Simulation summary

At the DFT-HSE06 level, a Mo_Al center in sapphire (Al2O3) (charge +2, spin 1/2, about C1 symmetry, nucleus: Al with 6 O at 1.83 to 2.00 Å, 3.58 Å from the atom with the most spin) (remark: the isotropic part lacks core polarization) shows a smallest-magnitude principal value of the ²⁷Al hyperfine tensor of 10.3 MHz, an intermediate-magnitude principal value of the ²⁷Al hyperfine tensor of 10.5 MHz and a ²⁷Al principal hyperfine constant A_ii (largest in magnitude) of 14.8 MHz.
At the DFT-HSE06 level, the V_Al–Ga_Al center in AlN (charge -1, spin 1, about C1 symmetry, nucleus: Al with 4 N at 1.86 to 1.89 Å, 3.8 Å from the atom with the most spin, mean of 2 alike) (remark: the isotropic part lacks core polarization) shows a smallest-magnitude principal value of the ²⁷Al hyperfine tensor of -12.9 MHz, an intermediate-magnitude principal value of the ²⁷Al hyperfine tensor of -14.7 MHz and a ²⁷Al principal hyperfine constant A_ii (largest in magnitude) of -14.9 MHz.